Task: estimate the DFT (r2SCAN) result for triclinic GaAg₂BSeS₃ [P1, triclinic].
Answer: mean shortest distance from Se to any other atom 2.105 Å

Task: estimate the r2SCAN+D3(BJ) result for HfZr2SiO8 [I-42m] (remark: doubtful: it includes the strain energy of another functional's geometry).
Answer: E_form -3.59 eV/atom

Task: estimate the hybrid DFT (HSE06) result for Y2SiS [P4/mmm].
Answer: bulk modulus 80 GPa

Task: estimate the DFT (r2SCAN) result for Pb6HgTe7 [I4/mmm] (remark: doubtful: the gap is so narrow that the bands may be crossed or inverted).
Answer: theoretical VBM–CBM gap 0.11 eV

Q: What does DFT (r2SCAN) give for PdAl [P213] (+2% biaxial strain in the (001) plane)?
A: The mean atomic volume is 14.7 A^3/atom.

Task: estimate the PET-OMat-S (machine-learned potential) result for trigonal Al₂In₄PSb₅ [P3m1, trigonal].
Answer: mean atomic volume 32.6 A^3/atom

Q: What does DFT (PBEsol) give for tetragonal SnMgRb₂Se₄ [I4̄, tetragonal]?
A: The mean atomic volume is 32.6 A^3/atom.

Q: What does r2SCAN+SOC give for tetragonal ZnAu₂MgBa [I4̄m2, tetragonal]?
A: The mean atomic volume is 23.7 A^3/atom.

Task: estimate the DFT (r2SCAN) result for rhombohedral PdRu [R3̄m, rhombohedral].
Answer: average DOS within approximately ±0.2 eV of the Fermi level 1.337 states/eV per atom, avg. Fermi velocity vF 4.079 10⁵ m/s, direction-averaged ωp 7.629 eV, in-plane Drude plasma frequency 7.607 eV, intraband plasma frequency ωp (E ∥ c) 7.673 eV and direction-averaged ρλ 4.719 10⁻¹⁶ Ω m²

Q: What does DFT (PBEsol) give for tetragonal HgPdHf₄ [P4/mmm, tetragonal]?
A: The E_form is -0.37 eV/atom.

Task: estimate the DFT (r2SCAN) result for rhombohedral RhRbS₂ [R3̄m, rhombohedral] (cell parameters taken from KRhS₂).
Answer: average nearest-neighbor distance ⟨dNN⟩ 2.580 Å and average Rb-site bond length (6 nearest neighbors) 3.122 Å

Q: What does MACE-MPA-0 (machine-learned potential) give for Pb2Sn2S3Te [Cm]?
A: The E_form is -0.43 eV/atom.

Task: estimate the hybrid DFT (HSE06) result for rhombohedral MoV₆ [R3̄, rhombohedral] (under biaxial strain of +3% in the (0001) plane).
Answer: average DOS within approximately ±0.2 eV of the Fermi level 0.912 states/eV per atom, strain energy -4.555 meV per atom and mean in-plane stress (negative in compression) -0.592 GPa

Q: What does DFT (PBEsol) give for trigonal GaMgTlCl₆ [P312, trigonal]?
A: The static εr is 10.1.

Task: estimate the PET-OMat-S (machine-learned potential) result for tetragonal Pt₄Ir [I4/m, tetragonal].
Answer: single-crystal elastic constant C44 90.72 GPa, Poisson's ratio (Voigt–Reuss–Hill average) 0.372, longitudinal wave velocity of the polycrystalline aggregate 4.051 km/s, vt (polycrystal) 1.828 km/s and Debye characteristic temperature from elastic data 246.7 K

Task: estimate the DFT (r2SCAN) result for monoclinic AuCu₅ [C2/m, monoclinic] (cell parameters taken from Cu₅In).
Answer: average DOS within approximately ±0.2 eV of the Fermi level 0.287 states/eV per atom